Computed values

Task: estimate the PBE0@PBE result for W4SSe7 (P3m1, #156) (+2.4% biaxial strain in the (0001) plane, other dimensions held) (remark: doubtful: the step to a band edge, which was taken from another method's bands, may not hold here).
Answer: calculated band gap 1.6 eV

Task: estimate the HSE06@PBE result for Tl3AsS3 (R3m, #160) (+2% biaxial strain in the (11-20) plane, other dimensions held).
Answer: calculated band gap 1.5 eV

Q: What does PBEsol+D3 give for CdSnO2 (P4mm, #99) (at 2 GPa)?
A: The calculated band gap is 0.2 eV.

Task: estimate the GGA-PBEsol result for a sheet of Sb2Se2Te.
Answer: calculated band gap 0.7 eV

Task: estimate the SCAN result for SnGeS2 (P4mm, #99).
Answer: calculated band gap 0.4 eV

Task: estimate the GGA-PBEsol result for hexagonal Gd2O3 (P-3m1).
Answer: calculated band gap 3.0 eV
Experimentally, Gd2O3 (Ia-3) has a band gap of 5.3 eV (approximate).

Task: estimate the HSE result for antifluorite Li2Se (+1.5% biaxial strain in the (110) plane).
Answer: calculated band gap 4.1 eV

Q: What does PW91 give for Pt2In3Ga (P-4m2)?
A: The calculated band gap is 0.0 eV.

Task: estimate the r²SCAN result for HfZrTiN3 (I4mm, #107).
Answer: calculated band gap 0.0 eV

Q: What does rVV10 give for Ge2VAsS5 (P3m1) (on the lattice of Ge2VSbS5)?
A: The calculated band gap is 0.0 eV.

Task: estimate the HSE result for Al2TeSe (R3m, #160).
Answer: calculated band gap 1.6 eV

Task: estimate the optB88-vdW result for Hf8C3N3 (C2/m, #12) (-2% biaxial strain in the (001) plane).
Answer: calculated band gap 0.0 eV